Calculated properties

Within DFT-PBEsol, tetragonal K$_{3}$TaO$_{8}$ (I-42m) (+0.8% biaxial strain parallel to (001)) is found to have a volume of 15.1 Å³ per atom.